Computed values

* zincblende magnesia, (110) slab, 9.6 Å film: DFT (LDA) EA 2.90 eV [experimental value: MgO (Fm-3m): electron affinity 1 eV]
* TiO2 (Pnma), (010) surface, 7.5 Å film: DFT (PBE) EA 4.63 eV [experimental value: TiO2 (phase not stated): electron affinity 4.1 eV]
* ordered W₀.₅Mo₀.₅Se₂ (Pmma, orthorhombic), freestanding sheet, 1 layer: DFT (r2SCAN) EA 3.73 eV
* Sb4S3Te3 (Cm), sheet, 2 layers: PBE+D3(BJ) (remark: doubtful) EA 5.52 eV
* GeSi₂ (C2/m, monoclinic), (001) slab, 11.5 Å film, hydrogen-capped: HSE06@PBE EA 3.31 eV
* Ga₂AlP₂As (P3m1, trigonal), (11-20) slab, 7.8 Å film: DFT (PBE) EA 4.11 eV
* zincblende Si₀.₅Ge₀.₅ (F-43m, cubic), (110) slab, 6.0 Å film, hydrogen-capped: RPBE EA 3.11 eV
* Cd₂Hg₃SeTe₄ (Imm2, orthorhombic), (100) slab, 9.1 Å film: DFT (PBE) EA 4.20 eV
* LaCuOSe (lanthanum copper oxyselenide) (P4/nmm, tetragonal), (100) slab, 4.0 Å film: DFT (PBEsol) EA 2.90 eV
* beta-ruthenium tetraphosphide, (001) slab, 11.6 Å film: DFT (r2SCAN) EA 4.70 eV
* orthorhombic lead monoxide, freestanding sheet, 2 layers: PBE+rVV10L EA 2.42 eV
* Cd₂HgSTe₂ (Imm2, orthorhombic), (010) slab, 8.9 Å film: r²SCAN+rVV10 EA 4.52 eV
* MgTa₂O₆ (magnesium tantalate) (P4₂/mnm, tetragonal), (001) slab, 18.4 Å film: HSE06@PBE EA 4.04 eV
* ordered AlP₀.₇₅As₀.₂₅ (Cm, monoclinic), (010) slab, 7.8 Å film: PBE+D3(BJ) EA 4.37 eV
* YSc₂N₃ (Immm, orthorhombic), (010) slab, 6.9 Å film: DFT (PBE) EA 3.12 eV
* ordered Ga₀.₅Al₀.₅Sb (Cm, monoclinic), (010) slab, 4.4 Å film: DFT (PBE) EA 3.81 eV
* SnSiO4 (P-421m), (100) surface, 4.4 Å film: HSE06@PBE EA 4.69 eV
* TaNbO₅ (P2₁/m, monoclinic), (010) slab, 3.8 Å film: HSE06@PBE EA 3.26 eV
* PbSnSSe (R3m, rhombohedral), (11-20) slab, 12.6 Å film: hybrid DFT (HSE06) EA 3.32 eV
* FeB-type titanium monosilicide (Pnma, orthorhombic), (100) slab, 6.5 Å film: DFT (r2SCAN) EA 2.93 eV
* ordered Ge₀.₂₅Si₀.₇₅ (P2/m, monoclinic), (001) slab, 6.7 Å film, hydrogen-capped: DFT (PBEsol) EA 3.62 eV
* CdHgZnSe3 (P3m1), (11-20) surface, 4.2 Å film: hybrid DFT (HSE06) EA 3.57 eV
* alpha-stannous oxide, freestanding sheet, 3 layers: r²SCAN+rVV10 EA 3.84 eV [experimental value: SnO (P4/nmm): electron affinity 3.8 eV (printed film about 4 nm thick, UPS)]
* ordered Mg₀.₅Zn₀.₅O (R3m, rhombohedral), (11-20) slab, 8.1 Å film: DFT (r2SCAN) EA 3.29 eV
* Ca₂NI (R-3m, rhombohedral), (11-20) slab, 7.5 Å film: HSE06@PBE EA 1.84 eV
* ZnTe (F-43m), (110) surface, 4.3 Å film: SCAN EA 2.92 eV [experimental value: ZnTe (cubic, F-43m): electron affinity 3.53 eV (298 K)]
* RbO₃Cl (R3m, rhombohedral), (11-20) slab, 9.1 Å film: DFT (PBE) EA 1.15 eV
* GeSiO4 (Cc), (010) surface, 8.9 Å film: DFT (PBE) EA 4.32 eV
* CsCl-type cesium iodide, (110) slab, 16.5 Å film: DFT (PBE) EA 1.60 eV [experimental value: CsI (Pm-3m): electron affinity 0.1 eV]
* perovskite NaSbO3 (Pnma), (100) surface, 11.0 Å film: HSE06@PBE EA 5.06 eV
* InS (indium monosulfide), freestanding sheet: DFT (LDA) EA 4.66 eV
* ReVS3Te (Pmn21), sheet, 1 layer: SCAN (remark: doubtful) EA 3.81 eV